First-principles data

HISS predicts that the Nᵢ defect in m-HfO₂ (net magnetization 1 μB (q = -2), 0 μB (q = -3)) (remark: one charge is never the lowest (negative U); the same atoms are lower as another defect; such values missed their lab check) has a vertical optical emission energy, conduction band to defect, charge -2 before capture of 0.89 eV and an optical ionization energy (vertical) for electron detrapping from charge -3 of 4.83 eV.